Calculated properties

At the HISS level, LiCo2GaO4 (I-42m) (remark: not the ground state) shows a mean electron mass of 0.38 electron masses. According to r²SCAN, LiMn3S4F2 (P-3m1) (uniaxially strained by -1% along [11-20]) has a density of states within about 0.2 eV of the Fermi level of 0.255 states/eV per atom, a spin polarisation near the Fermi level of 93.41 % and a largest spin moment on one atom of 4.157 μB. According to DFT-LDA, CaCo2BP (I4mm) has a density of states within about 0.2 eV of the Fermi level of 0.395 states/eV per atom. According to GGA-PBEsol, RbMg3ZnPAs2 (Pmm2) has a lowest optical phonon at the zone centre (negative if imaginary) of 21.82 cm⁻¹.